First-principles data

monoclinic Mg3SeS2 (space group Cc) by hybrid DFT (HSE06) -> HSE06 lattice thermal conductivity in the a direction at 300 K from the phonon BTE 13.81 W m⁻¹ K⁻¹, κ_lat along the b axis at 300 K from the phonon Boltzmann equation in HSE06 11.68 W m⁻¹ K⁻¹, κL along c at 300 K (HSE06, phonon BTE) 13.87 W m⁻¹ K⁻¹, mean free path above which phonons carry half of the heat at 300 K (Boltzmann transport, HSE06) 101.4 nm, directionally averaged lattice thermal conductivity κL of the isotopically pure crystal at 300 K from the HSE06 phonon BTE 13.58 W m⁻¹ K⁻¹, 4-phonon to total scattering rate ratio τ_4ph⁻¹/τ_tot⁻¹ for heat-carrying modes at 300 K (HSE06) 8.4 %